Calculated properties

r2SCAN on r2SCAN+rVV10 geometries run on pristine palladium (111) substrate, C atom (in C2H6Al; bonded to 3 H and Al) of the adsorbed product of the step AlMe3 → AlMe2* + Me*, areal coverage of 0.95 per square nanometer (remark: the product may have lower forms) finished: Bader atomic charge q(C) in the electronic ground state = -0.77 e, q_Bader(C) with the core hole (hole charge included) = -1.34 e, number of electrons gained by the adsorbate on core-hole formation from Bader analysis, which overestimates the charge transfer = 0.58
transition-state theory with Eckart tunneling on ωB97M-V//ωB97X-D3(BJ) run on the gas-phase abstraction Nb(CH3O)5 + CH3 → Nb(CH3O)4(HCHO) + CH4 (remark: not checked against measurements) finished: log10 of the bimolecular rate constant in cm³/(molecule·s) at 100 °C (high-pressure limit) = -18.7, log10 of the bimolecular rate constant in cm³/(molecule·s) at 200 °C (high-pressure limit) = -17.8, log10 of the bimolecular rate constant in cm³/(molecule·s) at 300 °C (high-pressure limit) = -17.1, log10 of the bimolecular rate constant in cm³/(molecule·s) at 400 °C (high-pressure limit) = -16.5
DFT-HSE06 run on w-aluminum nitride, Ge_Al–V_Al pair, charge 0, spin 1, about C1 symmetry, nucleus: Al with 4 N at 1.87 to 1.92 Å, 4.59 Å from the atom with the most spin (remark: the isotropic part lacks core polarization) finished: smallest-magnitude principal component of A(²⁷Al) = -12.9 MHz, intermediate-magnitude principal component of A(²⁷Al) = -14.1 MHz, ²⁷Al principal hyperfine constant A_ii (largest in magnitude) = -14.3 MHz
optB88-vdW//rev-vdW-DF2 run on SiF₃N(CH₃)₂(ads) → SiF₂N(CH₃)₂(ads) + F(ads) on C54-TiSi₂(131) (Si/Ti termination, a < b < c) (remark: not checked against measurements) finished: reaction energy with each species adsorbed separately = -1.44 eV
RPBE on rescaled r2SCAN geometries run on Os2Al3 (I4/mmm), free-standing 2.12 nm thick (001) film, 15 atomic layers, both faces Al-terminated and cut 1.26 Å above the next Os layer, 300 K, current along [110] (remark: not checked against measurements) finished: ballistic conductance per unit width = 14.3 G₀/nm, ballistic Landauer conductance per cross-sectional area G/A = 0.516 ×10¹⁵ S/m², ballistic conductance per unit area relative to bulk = 0.927, conductivity ratio σ/σ_bulk assuming equal, constant relaxation times = 1.04
DFT-HSE06 run on zinc blende ZnS, beryllium–vacancy pair moving on the zinc sublattice, path: the lowest for long-range travel, charge -2 (remark: not checked against measurements) finished: migration energy ΔE_m = 1.69 eV, migration volume (positive if pressure raises the barrier) = 6.0 Å3, dE_m/dε for in-plane biaxial strain, (001) plane (ε > 0 in tension, min. over orientations) = -61 meV/%, biaxial strain sensitivity of the activation energy for migration, (001) plane, tension positive, signed maximum over orientations = 15 meV/%, smallest signed change in migration barrier per unit tensile strain over all orientations, uniaxial stress along [110] = -48 meV/%, max. dE_m/dε over orientations (uniaxial stress ∥ [110], tensile ε > 0) = 22 meV/%
DFT-HSE06 run on h-boron nitride, Al_B–Si_B pair, at the measured lattice, charge 0, spin 1/2, about C1 symmetry, nucleus: N with 1 B at 1.41 Å, 1 Si at 1.68 Å and 1 Al at 1.75 Å, 1.68 Å from the atom with the most spin finished: ¹⁴N isotropic hyperfine coupling constant = 14.1 MHz, ¹⁴N anisotropic hyperfine constant b (A∥ = a + 2b) = 5.12 MHz, ¹⁴N quadrupole coupling constant e²qQ/h = -2.06 MHz, EFG asymmetry (V_xx − V_yy)/V_zz = 0.46, net spin within the atom's Voronoi cell = 0.092 electrons, s-orbital spin population in the atom's PAW sphere = 0.006 electrons
DFT-HSE06 run on monoclinic ZrO2 (P21/c), F on O's site next to Ga on Zr's site, charge -1, spin 1/2, on the O site with 3 Zr at a mean 2.09 Å, about C1 symmetry, nucleus: O with 1 Ga at 1.92 Å and 2 Zr at 2.01 to 2.11 Å, 1.92 Å from the atom with the most spin (remark: this charge is never the stable one) finished: isotropic hyperfine interaction with the oxygen-17 nucleus = -64.1 MHz, axial component of the ¹⁷O hyperfine tensor, (A∥ − A_iso)/2 = -6.89 MHz, oxygen-17 quadrupole coupling constant (QCC) = -1.90 MHz, EFG asymmetry (V_xx − V_yy)/V_zz = 0.28, net spin within the atom's Voronoi cell = 0.049 electrons, s-orbital spin population in the atom's PAW sphere = 0.007 electrons
LAK on r2SCAN geometries run on amorphous Ga2O3, O atom (bonded to 3 Ga; 2.79 Å from the defect) at an O vacancy holding one H (charge +1; as H on metal; the missing O was bonded to 3 Ga; nearest metals Ga at 1.9 Å, Ga at 1.9 Å, Ga at 2.2 Å, Ga at 3.2 Å and Ga at 3.4 Å) (remark: such values missed their lab check; a learned potential made the glass) finished: ¹⁷O quadrupole coupling C_Q (eQV_zz/h) = 5.63 MHz
DFT-r2SCAN run on GaN (P63mc), ordered alloy with Mg on 1 of 8 Ga sites, wurtzite structure, neutral Ga7MgN8 cell of symmetry P3m1, in tension along [0001], other stresses relaxed (remark: run without spin, though a magnetic state lies lower at the highest stress) finished: transverse strain perpendicular to the loading direction and to [21̄1̄0] at 1% tensile strain = -0.2 %, transverse strain perpendicular to the loading direction and to [21̄1̄0] at 2.5% tensile strain = -0.6 %, transverse strain perpendicular to the loading direction and to [21̄1̄0] at 5% tensile strain = -1.0 %, transverse strain perpendicular to the loading direction and to [21̄1̄0] at 7.5% tensile strain = -1.3 %, transverse strain perpendicular to the loading direction and to [21̄1̄0] at 10% tensile strain = -1.6 %, transverse strain perpendicular to the loading direction and to [21̄1̄0] at 12.5% tensile strain = -1.7 %
DFT-HSE06 run on diamond-cubic Ge (Fd-3m), Cu on Ge's site, at the measured lattice, charge 0, spin 1/2, about Cs symmetry, nucleus: Ge with 4 Ge at 2.45 to 2.47 Å, 6.12 Å from the atom with the most spin, mean of 4 alike (remark: probably depends on the cell's size; sensitive to the k-mesh) finished: net spin within the atom's Voronoi cell = 0.017 electrons, s-orbital spin population in the atom's PAW sphere = 0.001 electrons, N_p↑ − N_p↓ in the atom's PAW sphere = 0.011 electrons
PBE0-D3(BJ)/SMD//B3LYP-D4 run on reaction of aqueous NH₂O⁻ with Si(OSiH₃)₂(SiH₃)-H (a cluster model of the native oxide on silicon) that breaks the Si-H bond, 3 extra explicit H2O, [etchant] = 1 M, associative pathway (remark: this method missed its lab check) finished: Gibbs free energy of the reactant complex relative to the separated reactants at 25 °C = 34.5 kJ/mol, relative Gibbs energy of the intermediate adduct (25 °C, separated reactants taken as zero) = -12.3 kJ/mol, ΔG_TS2 (Si-H breaking + H transfer, T = 25 °C, relative to the free reactants) = 34.9 kJ/mol, Gibbs free energy change from the separated reactants to the product complex at 25 °C = -79.9 kJ/mol
r2SCAN+rVV10 run on otherwise H-passivated Si(001)-(2×1) surface, band of the symmetric Si-H stretch of SiH3 bonded to Si (one mode per cell) at the reacting site after the step Si2H6(g) → Si2H5* + H* (at the two atoms of one dimer (bare Si and bare Ge)), in-plane cell area of 2.4 nm² (remark: not checked against measurements; the product may have lower forms) finished: integrated IR absorption intensity per cell, polarised along the surface normal = 0.1 km/mol
r2SCAN on a learned potential's geometries run on single Cl atom inserted into amorphous Ti₃₇Al₂₇C₃₆, mean value for the set of cells (remark: a learned potential made the glass; too high, as those sites weren't relaxed in DFT) finished: median relative energy of the remaining sites above the ground-state site = 2.49 eV
HSE06 ΔSCF on r2SCAN geometries run on amorphous indium gallium zinc oxide with an atomic ratio of In:Ga:Zn = 2:3:1, In atom (with a share of the trapped electrons; neighbours O at 2.08, 2.11 and 2.18 Å; nearest metal Ga at 2.71 Å; 1.66 Å from the defect) at an O vacancy (charge 0; the missing O was bonded to 2 In and 1 Ga; nearest metals Ga at 1.5 Å, In at 1.7 Å, In at 2.5 Å, Ga at 2.8 Å and Zn at 3.1 Å) (remark: not checked against measurements; a learned potential made the glass) finished: ΔE_B(In 3d) with respect to the pristine-film In average = -0.31 eV
DFT-r2SCAN run on P-4m2 GaAlAs₂ with 6.8×10²⁰ Cd atoms/cm³ occupying 6.25% of the Al positions, ordered alloy phase, periodic dopants in the neutral charge state, undoped r2SCAN lattice vectors, spin-orbit effects omitted (remark: not checked against measurements) finished: free-hole density normalized to the dopant density (p/N_dop) = 1